| crystal | symmetry | system | method | remark | result |
|---|---|---|---|---|---|
| Ba₂LaBiO₆ | C2/m, monoclinic | N_O defect, crystallographic position 8j, x/a = 0.04, y/b = 0.26, z/c = 0.31 | r2SCAN with HSE06 band edges | further charges may be stable | number of unpaired electrons in the +3 charge state 0.00; number of unpaired electrons in the +2 charge state 1; number of unpaired electrons in the 0 charge state 1; number of unpaired electrons in the -1 charge state 0.00 |
| GaAl₃O₆ | R3̄, rhombohedral | Si_Ga defect | r2SCAN with HSE06 band edges | - | number of unpaired electrons in the +1 charge state 0.00; number of unpaired electrons in the 0 charge state 1; number of unpaired electrons in the -1 charge state 0.00 |
| CuAlGeS4 | I-4 | F on S's site | r2SCAN with HSE06 band edges | - | number of unpaired electrons in the +1 charge state 0.00; number of unpaired electrons in the 0 charge state 1; number of unpaired electrons in the -1 charge state 0.00 |
| Rb₄Mg₃H₁₀ | Cmce, orthorhombic | Co_Mg defect, on the 4a site, fractional coordinates 0, 0, 0 | r2SCAN with HSE06 band edges | further charges may be stable | number of unpaired electrons in the +1 charge state 0.00; number of unpaired electrons in the 0 charge state 1; number of unpaired electrons in the -1 charge state 2 |
| RhSF | P3m1, trigonal | Sᵢ defect | r2SCAN+rVV10 with HSE06 band edges | further charges may be stable | number of unpaired electrons in the 0 charge state 0.00; number of unpaired electrons in the -1 charge state 1 |
| OsSbSe | P21/c | N on Se's site | r2SCAN with HSE06 band edges | further charges may be stable | number of unpaired electrons in the +2 charge state 1; number of unpaired electrons in the +1 charge state 0.00; number of unpaired electrons in the -1 charge state 0.00 |
| Li₅TlO₄ | P4₂/nmc, tetragonal | Oᵢ defect | r2SCAN with HSE06 band edges | - | number of unpaired electrons in the +1 charge state 1; number of unpaired electrons in the 0 charge state 0.00; number of unpaired electrons in the -1 charge state 1; number of unpaired electrons in the -2 charge state 0.00 |
| YWB₄ | Pbam, orthorhombic | Va_B defect, 4h site at (0.21, 0.81, 0.5) | r2SCAN with HSE06 band edges | further charges may be stable | number of unpaired electrons in the +1 charge state 0.00; number of unpaired electrons in the 0 charge state 1 |
| Pb₃GeO₅ | P2₁, monoclinic | Va_Ge defect | r2SCAN with HSE06 band edges | - | number of unpaired electrons in the +3 charge state 1; number of unpaired electrons in the +2 charge state 0.00; number of unpaired electrons in the 0 charge state 0.00; number of unpaired electrons in the -1 charge state 1; number of unpaired electrons in the -2 charge state 0.00; number of unpaired electrons in the -4 charge state 0.00 |
| ZrSnF₆ | P2/c, monoclinic | Nb_Zr defect | r2SCAN+rVV10 with HSE06 band edges | - | number of unpaired electrons in the +1 charge state 0.00; number of unpaired electrons in the 0 charge state 1; number of unpaired electrons in the -1 charge state 2 |
| GeAt₄O₁₂ | P1̄, triclinic | Oᵢ defect | r2SCAN with HSE06 band edges | - | number of unpaired electrons in the +2 charge state 0.00; number of unpaired electrons in the +1 charge state 1; number of unpaired electrons in the 0 charge state 0.00; number of unpaired electrons in the -2 charge state 0.00 |
| Ag₂CdGeTeSe₃ | Cm, monoclinic | Va_Cd defect | r2SCAN+rVV10 with HSE06 band edges | - | number of unpaired electrons in the 0 charge state 0.00; number of unpaired electrons in the -1 charge state 1; number of unpaired electrons in the -2 charge state 0.00 |
| sinoite (disilicon dinitride oxide) | - | vanadium dopant on a Si site | r2SCAN with HSE06 band edges | - | number of unpaired electrons in the +1 charge state 0.00; number of unpaired electrons in the 0 charge state 1; number of unpaired electrons in the -1 charge state 2; number of unpaired electrons in the -2 charge state 3 |
| Sr₂MgWO₆ (strontium magnesium tungstate) | I4/m, tetragonal | Hᵢ defect | r2SCAN with HSE06 band edges | further charges may be stable | number of unpaired electrons in the +1 charge state 0.00; number of unpaired electrons in the 0 charge state 1 |
| KAg₅S₃ | P6̄2c, hexagonal | N_S defect, 6h site at (0.45, 0.22, 0.25) | r2SCAN with HSE06 band edges | - | number of unpaired electrons in the +1 charge state 0.00; number of unpaired electrons in the 0 charge state 1; number of unpaired electrons in the -1 charge state 0.00 |
| MgCdTe2 | R3m | Cd vacancy | r2SCAN+rVV10 with HSE06 band edges | further charges may be stable | number of unpaired electrons in the +2 charge state 0.00; number of unpaired electrons in the -1 charge state 1; number of unpaired electrons in the -2 charge state 0.00 |
| Mg2(SeO3)F2 | Pnma | Cl on O's site, site 4c at 0.16 0.25 0.1 | r2SCAN with HSE06 band edges | - | number of unpaired electrons in the +1 charge state 0.00; number of unpaired electrons in the 0 charge state 1; number of unpaired electrons in the -1 charge state 0.00 |
| chalcopyrite InAlAs₂ | - | Asᵢ defect | r2SCAN+rVV10 with HSE06 band edges | further charges may be stable | number of unpaired electrons in the +3 charge state 0.00; number of unpaired electrons in the +1 charge state 0.00; number of unpaired electrons in the 0 charge state 1; number of unpaired electrons in the -1 charge state 0.00 |
| Mg₆SnO₈ | Fm3̄m, cubic | Oᵢ defect | r2SCAN with HSE06 band edges | further charges may be stable; The perfect crystal gains by a distortion that a defect or a carrier set off in another calculation, so it is probably unstable at 0 K, and these numbers are for the undistorted form | number of unpaired electrons in the +2 charge state 2; number of unpaired electrons in the 0 charge state 0.00; number of unpaired electrons in the -1 charge state 1; number of unpaired electrons in the -2 charge state 0.00 |
| Li₃BN₂ (lithium nitridoborate) | P2₁/c, monoclinic | Co_Li defect, Wyckoff position 4e at (0.24, 0.21, 0.31) | r2SCAN with HSE06 band edges | - | number of unpaired electrons in the +2 charge state 4; number of unpaired electrons in the +1 charge state 3; number of unpaired electrons in the 0 charge state 2; number of unpaired electrons in the -1 charge state 1; number of unpaired electrons in the -2 charge state 0.00 |
| wurtzite-stannite Cu₂HgGeS₄ | - | N_S defect, on the 2a site, fractional coordinates 0, 0.71, 0.65 | r2SCAN with HSE06 band edges | - | number of unpaired electrons in the 0 charge state 1; number of unpaired electrons in the -1 charge state 0.00 |
| RbLiHfS₃ | Cmcm, orthorhombic | Al_Hf defect | r2SCAN with HSE06 band edges | - | number of unpaired electrons in the +1 charge state 0.00; number of unpaired electrons in the 0 charge state 1; number of unpaired electrons in the -1 charge state 0.00 |
| Sr₂RhSbO₆ | P2₁/c, monoclinic | Sr_Rh defect | r2SCAN with HSE06 band edges | further charges may be stable | number of unpaired electrons in the 0 charge state 1; number of unpaired electrons in the -1 charge state 0.00 |
| hexagonal perovskite barium nickelate | - | C_O defect | r2SCAN with HSE06 band edges | - | number of unpaired electrons in the +1 charge state 1 |